First-principles data

Task: estimate the PBEsol+DMFT result for tetragonal Sc2Ti2CdSb [I4mm].
Answer: long-time d-shell moment in the paramagnet (maximum over sites) 0.626 Bohr magnetons, max. instantaneous d moment 1.788 Bohr magnetons and effective mass enhancement 1.350

Q: What does rMS-RPBEl give for CdI2-type SiS2 (+4.5% shear, axes [0001] and [11-20]) (remark: doubtful)?
A: The CBM effective mass is 0.39 m_e.